r2SCAN meta-GGA run on Ni at the Σ9 (114)[1-10] symmetric tilt grain boundary in bcc W, most stable site, one solute atom per 0.85 nm² finished: shortest Ni-W distance from the solute = 2.47 Å, Bader charge of the Ni solute = -0.69 e, Voronoi volume of the Ni solute = 14.4 Å³